{"formula": "ZnSnN2", "sg": "P21/c", "xc": "LDA", "bulk modulus B [GPa]": 147}